1. Zr3Si5C8 in P3m1, -1% [0001] uniaxial strain: SevenNet-l3i5 (machine-learned potential) elastic strain energy 0.931 meV per atom, longitudinal stress in uniaxial tension (+) or compression (−) -2.343 GPa
2. ordered Ga0.25Al0.75P0.75As0.25 in R3m, +1.2% [0001] uniaxial strain: MACE-MPA-0 (machine-learned potential) elastic strain energy 1.391 meV per atom, longitudinal stress in uniaxial tension (+) or compression (−) 1.732 GPa
3. ordered CdSe0.5Te0.5 in P3m1, (0001)-plane biaxial strain: +3%: bond-order (force field) elastic strain energy 14.08 meV per atom, direction-averaged in-plane stress σip (positive for tension) 2.349 GPa
4. Ge-III, -1.2% [110] uniaxial strain: CHGNet 0.3.0 (machine-learned potential) (remark: doubtful: it relaxed to a cell whose proportions differ from the given one's by over 8%) elastic strain energy 0.149 meV per atom, longitudinal stress in uniaxial tension (+) or compression (−) -0.197 GPa
5. Al6P3As2Sb in C2, sheared by +3.6% between the [010] and [001] axes: GFN1-xTB (tight binding) elastic strain energy 3.726 meV per atom, shearing stress (τ) 1.518 GPa
6. cubic SrTiO3 in Pm-3m, (001)-plane biaxial strain: +3%: PBE elastic strain energy 21.81 meV per atom, direction-averaged in-plane stress σip (positive for tension) 9.015 GPa
7. cementite (Fe3C) in Pnma, -1% uniaxial strain along [001]: SevenNet-0 (machine-learned potential) elastic strain energy 0.518 meV per atom, longitudinal stress in uniaxial tension (+) or compression (−) -1.720 GPa
8. wurtzite BeTe in P63mc, +1.5% biaxial strain in the (0001) plane, other dimensions held: PET-MAD-S 1.6 (machine-learned potential) elastic strain energy 4.310 meV per atom, direction-averaged in-plane stress σip (positive for tension) 1.960 GPa
9. Ag3AsSe3 in R3c, +1.5% (0001) biaxial strain, out-of-plane dimension fixed: PET-OMAD-S (machine-learned potential) (remark: doubtful: this method may have relaxed the cell to another structure than the given one) elastic strain energy 0.321 meV per atom, direction-averaged in-plane stress σip (positive for tension) 0.341 GPa
10. ordered In0.5Ga0.5As0.5Sb0.5 in Pmm2, -0.75% [010] uniaxial strain: PBEsol elastic strain energy 0.422 meV per atom, longitudinal stress in uniaxial tension (+) or compression (−) -0.594 GPa
11. ordered Zr0.5Ti0.5Nb2N3 in C2, (001)-plane biaxial strain: +1.6%: PET-OMAD-S (machine-learned potential) elastic strain energy 6.244 meV per atom, direction-averaged in-plane stress σip (positive for tension) 5.695 GPa
12. Ba2ZrSnO6 in P4/mmm, +1% uniaxial strain along [110]: MACE-MPA-0 (machine-learned potential) elastic strain energy 1.005 meV per atom, longitudinal stress in uniaxial tension (+) or compression (−) 2.108 GPa